Calculated properties

formula	space group	system	method	remark	result	experimental value
Ba3FeO9Sn2	P-3m1	-	DFT-PBEsol	-	DOS near EF (about ±0.4 eV) 0.171 states/eV per atom; spin polarisation near the Fermi level 8.97 %; largest single-site spin moment (m_max) 3.164 Bohr magnetons	-
CoO2S2Sr2Zn	P3m1	-	DFT-HSE06	-	cell volume per atom 19 Å³ per atom	-
Ba3Ga2O6	I4/mmm	-	SCAN	-	conduction-band effective mass 0.37 m₀	-
FeSnY3	Pm-3m	-	DFT-r2SCAN	-	DOS near EF (about ±0.2 eV) 0.669 states/eV per atom	-
Pt3V2	Immm	-	PET-MAD-S 1.6 (machine-learned potential)	-	lowest q = 0 optical phonon frequency ν_opt (minus sign if imaginary) 82.58 1/cm	-
Br6NaOs	R-3m	pressure: 1 GPa	DFT-HSE06	-	cell volume per atom 34 Å³ per atom	-
AgMo	R-3m	-	DFT-HSE06	-	DOS near EF (about ±0.2 eV) 0.545 states/eV per atom; mean Fermi speed 8.489 10⁵ m/s	-
AuBa2O6Y	P4/mmm	P4/mmm ordering, 67% unlike pairs	DFT-HSE06	-	calculated band-gap energy 0.0 eV	-
AsBiSb2Sc4	P2/m	pressure: 1 GPa	DFT-r2SCAN	-	cell volume per atom 24 Å³ per atom	-
Ag7Pb	Fm-3m	-	r2SCAN+rVV10	doubtful: the k-mesh, or the interpolation on it, may be too coarse	DOS near EF (about ±0.2 eV) 0.265 states/eV per atom	-
PbU	I41/amd	-	DFT-HSE06	-	net magnetic moment μ 1.6 Bohr magnetons per atom	-
ZrMo3S8	Imm2	+2% biaxial strain in the (010) plane, other dimensions held	DFT (LDA)	doubtful: the average over energy may be far from the value at the Fermi level itself, and can even change the other way	DOS near EF (about ±0.4 eV) 0.328 states/eV per atom	-
rhombohedral Ba2BiO6Ta	-	-0.8% [11-20] uniaxial strain	DFT-r2SCAN	doubtful: the cells may differ in a second way, such as a distortion that only some of them made, so their differences needn't come from the stated change	hole conductivity effective mass (directional harmonic mean) 0.418 m₀	-
ordered CdHf0.5Ti0.5O3	R3	-	N12	doubtful	conduction-band effective mass 1.50 m₀	-
AsIrTe	Pca21	-	r2SCANh	-	energy at which optical absorption first reaches 10 per micrometre 2.439 eV; optical reflectivity at a wavelength of 589 nm 41.79 %; refractive index n (λ = 589 nm) 4.656; imaginary refractive index (589 nm) 0.064; refractive index n (λ = 193 nm) 2.006; imaginary refractive index (193 nm) 2.802	-
ordered In0.5Ga0.5P0.5Sb0.5	R3m	+1.5% [11-20] uniaxial strain	DFT-PBEsol	-	strain-induced change in total energy 1.271 meV per atom; uniaxial stress σ (positive in tension) 1.038 GPa	-
PtS2Se2Ti	P-3m1	-	r2SCAN+rVV10	-	cell volume per atom 21 Å³ per atom	-
Na2Li2MgZnTe4	Cm	+1.2% uniaxial strain along [010]	DFT-r2SCAN	-	conduction-band effective mass 0.20 m₀	-
full-Heusler MnNi2Sb	-	+2% [001] uniaxial strain	DFT-PBEsol	-	calculated band-gap energy 0.0 eV	-
C4H10Cl2N10Zn	C2/c	-	HISS	doubtful	conduction-band effective mass 8.20 m₀	-
Co4In3Li	P4/mmm	-	DFT-PBEsol	-	cell volume per atom 14 Å³ per atom	-
Al7As3N2P2	Cm	-	DFT-PBEsol	-	lowest q = 0 optical phonon frequency ν_opt (minus sign if imaginary) 74.17 1/cm	-
Cl6Cs2LiSc	Fm-3m	-	WC	doubtful	hole conductivity effective mass (directional harmonic mean) 1.482 m₀	-
NbPd	P4/mmm	-	DFT (LDA)	-	DOS near EF (about ±0.2 eV) 0.775 states/eV per atom; mean Fermi speed 5.150 10⁵ m/s	-
FePd3Ag	Cmcm	-	vdW-DF	-	net magnetic moment μ 0.8 Bohr magnetons per atom	-
Al4CeIrSn2	P4/mmm	-	PBEsol+SOC	-	net magnetic moment μ 0.1 Bohr magnetons per atom	-
ordered Sn0.2Ge0.8Se0.6Te0.4	I4mm	-	DFT-PBEsol	-	formation energy -0.2 eV per atom	-
CsNa2Se3TaTe	Cm	-	DFT-HSE06	-	mean first-shell distance at the Te site 2.638 Å	-
TeZn	P6422	pressure: 6 GPa	TPSSh	-	calculated band-gap energy 1.4 eV	TeZn (phase not stated) at ambient pressure: band gap 2.26 eV (300 K, direct; zincblende and wurtzite not distinguished)
Cu4NiPt5	P4/mmm	-	PET-OMat-S (machine-learned potential)	-	lowest q = 0 optical phonon frequency ν_opt (minus sign if imaginary) 38.76 1/cm	-
Al2U	Fd-3m	-	DFT-r2SCAN	-	net magnetic moment μ 1.0 Bohr magnetons per atom	-
GaLi3	Fm-3m	-	DFT-r2SCAN	-	crystallographic density Dx 2.396 g cm⁻³	-